Computed values

Calculations on the reaction Hf(NEtMe)4 → C12H31HfN4* + H* (by C-H scission; Hf(NEtMe)4 = tetrakis(ethylmethylamido)hafnium) at a full inhibitor layer of acetylacetone (enol) (bound by Hacac → C5H7O2* + ½ H2; 2.7 per nm²) on bare copper(111) (supercell area of 1.48 nm²) with r2SCAN+rVV10 (remark: the inhibitors move aside, over an unknown barrier) yield a d(C–H) of the reacting pair at the TS of 2.02 Å, a d(H–Cu) of the reacting pair at the TS of 1.80 Å and a d(C–Cu) of the reacting pair at the TS of 3.32 Å.

Calculations on substitutional F_O in the a-HfO₂-based stack between TiN(001) electrodes, O excess 5.2 nm⁻² (in amorphous HfO₂, 5.2 Å from the outermost electrode layer at interface 1, site with 3 Hf nearest neighbours, areal density 8.6×10¹³ cm⁻²) with hybrid DFT (HSE06) (remark: one site in one model; not checked against measurements) yield a formation energy with EF at the electrode Fermi level, relative to F₂ and O₂ molecules of -0.99 eV.

With r2SCAN ΔSCF on r2SCAN+rVV10 geometries, we obtain for a Si atom (in Cl3Si; bonded to 3 Cl, and to Ir of the surface) of reacted SiCl4 (split into Cl3Si (on Ir) and Cl (on Ir)) on bare Ir(111) (coverage 0.98 per nm²) (remark: not checked against measurements; other products may be lower) a XPS chemical shift of Si 2p3/2 vs. Si bonded to 4 Cl in SiCl₄(g) (adsorbate-free surface work function added) of -3.27 eV, an initial-state Si 2p3/2 binding energy shift (vs. Si bound to 4 Cl in gaseous SiCl₄, work function of the adsorbate-free surface added) of -0.62 eV and a screening contribution to the Si 2p3/2 binding energy shift with respect to Si bound to 4 Cl in gaseous SiCl₄, with the work function of the adsorbate-free surface added of -2.65 eV.

Calculations on the etch step (*Si)SiH3 + HCl(g) → *SiH + SiH3Cl(g) (HCl breaking the last Si-Si back bond) on Si(111) with one H bonded to every outermost Si atom (cell area 1.15 nm²) with ωB97M-V//r2SCAN+rVV10 with a CCSD(T) cluster correction (remark: r2SCAN+rVV10 missed its lab check on barriers) yield an energy barrier from the adsorbed state of 1.64 eV, a ΔETS (relative to the separated reactants) of 1.49 eV, a barrier for the reverse step, starting from the adsorbed products of 2.27 eV and an overall activation energy with desorption included, taken as the largest climb from any state to a later one of 1.64 eV.

With rev-vdW-DF2, we obtain for the reaction SiH4* + Br* → SiH3* + HBr* on Si-terminated C54-TiSi2(111) precovered with 8.8 Br per nm² (A = 1.36 nm²) (remark: not checked against measurements; the surface itself rearranges; the layer rearranges into a lower form than its reference; an adsorbed state may be short-lived; the layer has a lower arrangement that the search missed; the search may have missed a lower arrangement of the layer; may include a further rebuilding of the surface; the layer is metastable) a ΔE of reaction with adsorbates at infinite separation of 1.36 eV.

Calculations on H₂SO₄-promoted Si–N hydrolysis of the silicon nitride model cluster Si(NH₂)₃-NH₂ in water (3 extra explicit H2O, [preassociated etchant] = 1 M, associative mechanism) with PBE0-D3(BJ)/SMD//B3LYP-D4 (remark: this method missed its lab check; ωB97M-V's Si-N barriers are far below those from measured etch rates) yield a Gibbs free energy barrier at 25 °C (largest rise from the reactants or any preceding minimum, including off-path minima) of 45.7 kJ/mol and a log10(k_Eyring/s⁻¹) per bond at 25 °C with 1 mol/L pre-associated etchant of 4.8.

With harmonic transition-state theory on RPBE//rev-vdW-DF2, we obtain for splitting of chemisorbed CH₃CHCH₃ into adsorbed CH₃CCH₃ and a hydrogen adatom on Si-terminated WSi₂(112) with the tetragonal structure (remark: the barrier may be too low, as DFT didn't follow the whole path) a log10 of the forward rate constant in s⁻¹ at 200 °C of -6.3, a log10 of the forward rate constant in s⁻¹ at 300 °C of -3.1, a log10 of the forward rate constant in s⁻¹ at 400 °C of -0.8 and a log10 of the backward rate constant in site⁻¹ s⁻¹ at 300 °C and unit coverages of 3.1.

Calculations on the aqueous equilibrium [ZrF(OH)3(H2O)2] + HF ⇌ [ZrF2(OH)2(H2O)2] + H2O with ωB97M-V/SMD//B3LYP-D4 with no outer waters (remark: not checked against measurements, and ωB97M-V/SMD's mean absolute error on binding constants is 8.1 log units) yield a logarithm of the equilibrium constant (log_10 K) at 25 °C of 11.4 and a ΔG°_rxn(25 °C) of -65.2 kJ/mol.

Calculations on an N atom (in C2H7NSi; bonded to 2 C and Si) of the adsorbed product of the step O-H* + O-SiH(NMe2)2* → (O)2SiH(NMe2)* + HNMe2 (earlier: SiH(NMe2)3 binds at O-H and loses NMe2 as HNMe2) on amorphous SiO2 with 4.1 OH per nm² (coverage 0.69 per nm²) with r2SCAN+rVV10 (remark: one small patch, and a learned potential made the glass; the surface is metastable, as it has a lower form; the product may have lower forms) yield a nitrogen–carbon bond length of 1.45 Å, a nitrogen–silicon bond length of 1.68 Å and a height h above the top non-H atom of the adsorbate-free slab of 1.9 Å.

With rev-vdW-DF2, we obtain for solid Ga(CH2SiMe3)3 (CH2SiMe3 has SMILES C[Si](C)(C)[CH2-]) (hypothetical molecular crystal built by substitution into the In analogue's structure, P-1, 2 f.u. per primitive cell) a density of 1.206 g/cm3.

With HSE06 on r2SCAN geometries, we obtain for an O atom (bonded to 3 In and 1 Zn; 3.29 Å from the defect) at an O vacancy (charge 0; the missing O was bonded to 3 In; nearest metals In at 1.8 Å, In at 1.8 Å, In at 3.0 Å, In at 3.2 Å and In at 3.5 Å) in amorphous In-Ga-Zn oxide (In:Ga:Zn = 10:1:1) (remark: such values missed their lab check; a learned potential made the glass) a nuclear quadrupole coupling constant C_Q of ¹⁷O of -2.66 MHz.

With DFT-PBEsol, we obtain for zb-GaN:Zn,Ta with Zn on 4.17% and Ta on 2.08% of cation sites (zero stress, one Ga₄₅Zn₂TaN₄₈ special quasirandom structure (SQS)) (remark: the same calculation in HSE06 missed its lab check) a computed energy band gap (counting any defect levels) of 1.09 eV.